Calculated properties

According to r2SCAN+rVV10, Cr(110) on AlN(10−10) (wurtzite structure) (remark: this method failed its lab check) has a work of separation of 2.73 J/m², a work of adhesion (at most twice the metal's surface energy) of 2.73 J/m² and a contact angle of 97 degrees.
According to r2SCAN+rVV10, the Mg(0001)/scheelite-structured LiYF4(112) interface (remark: this method failed a lab check: a work of adhesion's change between two substrates) has a work of separation of 0.36 J/m², a work of adhesion (at most twice the metal's surface energy) of 0.36 J/m² and a contact angle of 117 degrees.
At the r2SCAN+rVV10 level, cubic SiGe(110) with a tetragonal Pt3Ge(112) overlayer (remark: this method failed a lab check: work of separation) shows a work of separation of 3.14 J/m².
According to r2SCAN+rVV10, zinc-blende ZnTe(100) with a fcc Rh(100) overlayer (remark: this method failed a lab check: work of separation) has a work of separation of 2.74 J/m².
At the r2SCAN+rVV10 level, TiO2(112) (I4_1/amd) with a tetragonal Sr2TiO4(001) overlayer shows a work of separation of 0.80 J/m², a shortest distance across of 2.47 Å and an interface dipole of -1.34 eV.
At the r2SCAN+rVV10 level, Mo(110) on PtSi(111) (MnP structure) (remark: this method failed its lab check) shows a work of separation of 4.05 J/m², a work of adhesion (at most twice the metal's surface energy) of 4.05 J/m² and a contact angle of 78 degrees.
At the r2SCAN+rVV10 level, bcc V(100) with a tetragonal TiAl3(001) overlayer shows a work of separation of 3.67 J/m², a shortest distance across of 2.48 Å and a contact potential of 0.59 eV.
At the r2SCAN+rVV10 level, hexagonal Ti2GaC(0001) with a cubic LaNi2(111) overlayer shows a work of separation of 2.96 J/m², a shortest distance across of 2.43 Å and a contact potential of -1.25 eV.
According to r2SCAN+rVV10, orthorhombic GeSe(100) with an orthorhombic Pd2B(010) overlayer (remark: this method failed a lab check: work of separation) has a work of separation of 1.27 J/m².
At the r2SCAN+rVV10 level, P63mc CdSe(11-20) on I-42d CaGeN2(110) shows a work of separation of 0.93 J/m², a shortest distance across of 2.24 Å and an interface dipole of 1.51 eV.
At the r2SCAN+rVV10 level, Pnma Na2S5(001) on Pnna GeAsSe(001) shows a work of separation of 0.20 J/m², a shortest distance across of 3.02 Å and an interface dipole of -0.10 eV.
According to r2SCAN+rVV10, Pmc21 AlInN2(100) [wurtzite (11-20)] on P-4m2 AlInAs2(112) [zincblende (110)] has a work of separation of 1.40 J/m², a shortest distance across of 1.86 Å and an interface dipole of -0.50 eV.
According to r2SCAN+rVV10, I-43d Cu15Si4(110) on P213 RuSi(110) (remark: this method failed a lab check: work of separation) has a work of separation of 3.54 J/m².
According to r2SCAN+rVV10, cubic CdF2(111) with a tetragonal SrTiN2(001) overlayer has a work of separation of 0.68 J/m², a shortest distance across of 2.48 Å and an interface dipole of -1.50 eV.
At the r2SCAN+rVV10 level, cubic PtSn2(111) with a tetragonal HfH2(101) overlayer shows a work of separation of 1.41 J/m², a shortest distance across of 2.38 Å and a contact potential of -0.65 eV.
According to r2SCAN+rVV10, hexagonal WS2(0001) with a bcc V(111) overlayer (remark: this method failed a lab check: work of separation) has a work of separation of 1.58 J/m².